Calculated properties

Formula; System; Theory; Remark; Result
a-InZnO (In:Zn = 1:5); Zn atom (bonded to 4 O at 1.93 to 2.02 Å), defect-free, melt-quenched sample 2; LAK on r2SCAN geometries; "such values missed their lab check; a learned potential made the glass"; ⁶⁷Zn quadrupolar coupling constant C_Q -19.5 MHz
a-InGaZnO4 (cooling rate 270 K/ps); "Zn atom (bonded to 4 O; 2.55 Å from the defect) at an O vacancy holding one H (charge -1; as H on metal; the missing O was bonded to 1 In, 1 Ga and 2 Zn; nearest metals Ga at 1.9 Å, Zn at 2.1 Å, In at 2.3 Å, Ga at 2.4 Å and Zn at 2.5 Å)"; HSE06 on r2SCAN geometries; "such values missed their lab check; a learned potential made the glass; metals trap two of the electrons, and in HSE06 such forms are almost never as stable as charge +1; the sign means little, as η is near 1"; ⁶⁷Zn quadrupolar coupling constant C_Q -48.3 MHz
amorphous InGaZnO_x (In/Ga/Zn molar ratio 2/1/2); Zn atom (bonded to 4 O at 1.92 to 2.06 Å), defect-free, melt-quenched sample 3; r2SCAN; "such values missed their lab check; a learned potential made the glass"; "⁶⁷Zn quadrupolar coupling constant C_Q 19.7 MHz; η_Q 0.84"
amorphous InGaZnO_x (In/Ga/Zn molar ratio 1/3/2); "Zn atom (bonded to 4 O; 3.43 Å from the defect) at an O vacancy holding one H (charge -1; as H on metal; the missing O was bonded to 2 In and 1 Ga; nearest metals In at 1.4 Å, In at 1.8 Å, Ga at 2.3 Å, Zn at 3.4 Å and Zn at 3.4 Å)"; r2SCAN; "such values missed their lab check; a learned potential made the glass; metals trap two of the electrons, and in HSE06 such forms are almost never as stable as charge +1"; "⁶⁷Zn quadrupolar coupling constant C_Q 22.8 MHz; η_Q 0.14"
amorphous InGaZnO_x (In/Ga/Zn molar ratio 1/1/4); "Zn atom (bonded to 4 O; 3.74 Å from the defect) at an O vacancy holding one H (charge -1; as H on metal; the missing O was bonded to 4 Zn; nearest metals Zn at 1.5 Å, Zn at 1.7 Å, In at 2.1 Å, Zn at 2.7 Å and Zn at 3.3 Å)"; LAK on r2SCAN geometries; "such values missed their lab check; a learned potential made the glass; it may ionize in a larger cell; metals trap two of the electrons, and in HSE06 such forms are almost never as stable as charge +1"; ⁶⁷Zn quadrupolar coupling constant C_Q -15.0 MHz
amorphous In-Ga-Zn oxide (In:Ga:Zn = 5:1:3); "Zn atom (bonded to 3 O; to 4 O without the defect; 2.32 Å from the defect) at an O vacancy holding one H (charge +1; as H on metal; the missing O was bonded to 1 Ga and 2 Zn; nearest metals Ga at 1.8 Å, Zn at 2.0 Å, Zn at 2.3 Å, Zn at 2.9 Å and Zn at 3.2 Å)"; r2SCAN; "such values missed their lab check; a learned potential made the glass"; "⁶⁷Zn quadrupolar coupling constant C_Q 46.5 MHz; η_Q 0.67"
amorphous In-Ga-Zn oxide (In:Ga:Zn = 3:1:2); Zn atom (bonded to 4 O at 1.94 to 1.99 Å), defect-free, quenched sample 4; r2SCAN; "such values missed their lab check; a learned potential made the glass"; "⁶⁷Zn quadrupolar coupling constant C_Q 11.4 MHz; η_Q 0.42"
amorphous InGaZnO_x (In/Ga/Zn molar ratio 1/1/2); "Zn atom (bonded to 4 O; to 5 O without the defect; 2.53 Å from the defect) at an O vacancy (charge +2; the missing O was bonded to 1 In, 1 Ga and 2 Zn; nearest metals Zn at 1.8 Å, In at 2.3 Å, Zn at 2.5 Å, Zn at 3.0 Å and Ga at 3.1 Å)"; r2SCAN; "such values missed their lab check; a learned potential made the glass; includes a lasting rearrangement of the glass"; "⁶⁷Zn quadrupolar coupling constant C_Q 34.9 MHz; η_Q 0.33"
amorphous Ga-Zn oxide (Ga:Zn = 1:1); Zn atom (bonded to 5 O at 1.92 to 2.38 Å), defect-free, quenched sample 2; r2SCAN with semicore states; "such values missed their lab check; a learned potential made the glass"; ⁶⁷Zn quadrupolar coupling constant C_Q -25.0 MHz
amorphous Ga-Zn oxide (Ga:Zn = 1:5); "Zn atom (bonded to 4 O; 3.15 Å from the defect) at interstitial H (charge +1; as a hydroxyl; nearest metals Zn at 2.3 Å, Zn at 2.4 Å, Zn at 2.5 Å, Zn at 2.7 Å and Zn at 2.7 Å)"; LAK on r2SCAN geometries; "such values missed their lab check; a learned potential made the glass; includes a lasting rearrangement of the glass"; ⁶⁷Zn quadrupolar coupling constant C_Q 15.7 MHz
a-GaZnO (Ga:Zn = 1:2); "Zn atom (with a share of the trapped electrons; neighbours O at 1.98, 2.04 and 2.04 Å; nearest metal Zn at 2.49 Å; 1.51 Å from the defect) at an O vacancy (charge 0; the missing O was bonded to 4 Zn; nearest metals Zn at 1.5 Å, Zn at 1.5 Å, Zn at 1.8 Å, Ga at 2.9 Å and Zn at 3.0 Å)"; HSE06 on r2SCAN geometries; "such values missed their lab check; a learned potential made the glass"; "⁶⁷Zn quadrupolar coupling constant C_Q 9.1 MHz; η_Q 0.58"
a-InZnO (In:Zn = 1:3); "Zn atom (bonded to 4 O and 1 H; to 5 O without the defect; 1.86 Å from the defect) at interstitial H (charge -1; as H on metal; nearest metals Zn at 1.6 Å, Zn at 1.9 Å, In at 2.9 Å, Zn at 3.0 Å and Zn at 3.0 Å)"; LAK on r2SCAN geometries; "such values missed their lab check; a learned potential made the glass; usually not the lowest form at this charge"; ⁶⁷Zn quadrupolar coupling constant C_Q -3.9 MHz
amorphous InGaZnO_x (In/Ga/Zn molar ratio 5/1/6); Zn atom (bonded to 4 O at 1.92 to 2.02 Å), defect-free, melt-quenched sample 2; r2SCAN with semicore states; "such values missed their lab check; a learned potential made the glass"; ⁶⁷Zn quadrupolar coupling constant C_Q -15.5 MHz
amorphous InGaZnO_x (In/Ga/Zn molar ratio 4/2/3); "Zn atom (bonded to 5 O; to 4 O without the defect; 3.87 Å from the defect) at interstitial H (charge -1; as H on metal; nearest metals In at 1.8 Å, Ga at 2.3 Å, Ga at 2.7 Å, Zn at 2.8 Å and Zn at 3.0 Å)"; LAK on r2SCAN geometries; "such values missed their lab check; a learned potential made the glass; usually not the lowest form at this charge"; ⁶⁷Zn quadrupolar coupling constant C_Q 27.5 MHz
amorphous In-Ga-Zn oxide (In:Ga:Zn = 1:3:6); "Zn atom (bonded to 4 O; 3.87 Å from the defect) at an O vacancy (charge 0; the missing O was bonded to 1 In, 2 Ga and 1 Zn; nearest metals Ga at 1.7 Å, Ga at 1.7 Å, Zn at 1.8 Å, In at 2.7 Å and Ga at 3.2 Å)"; LAK on r2SCAN geometries; "such values missed their lab check; a learned potential made the glass"; ⁶⁷Zn quadrupolar coupling constant C_Q 23.3 MHz
amorphous In-Zn oxide (In:Zn = 1:2); "Zn atom (bonded to 4 O; to 3 O without the defect; 2.39 Å from the defect) at interstitial H (charge -1; as a hydroxyl; nearest metals Zn at 2.3 Å, Zn at 2.4 Å, Zn at 2.5 Å, In at 2.8 Å and Zn at 3.0 Å)"; r2SCAN; "such values missed their lab check; a learned potential made the glass; metals trap two of the electrons, and in HSE06 such forms are almost never as stable as charge +1"; "⁶⁷Zn quadrupolar coupling constant C_Q 13.7 MHz; η_Q 0.48"
amorphous InGaZnO_x (In/Ga/Zn molar ratio 2/2/1); "Zn atom (bonded to 4 O; 2.41 Å from the defect) at interstitial H (charge -1; as a hydroxyl; nearest metals Zn at 2.4 Å, Ga at 2.5 Å, In at 2.5 Å, In at 3.0 Å and Ga at 3.2 Å)"; HSE06 on r2SCAN geometries; "such values missed their lab check; a learned potential made the glass; it may ionize in a larger cell; metals trap two of the electrons, and in HSE06 such forms are almost never as stable as charge +1"; ⁶⁷Zn quadrupolar coupling constant C_Q -24.6 MHz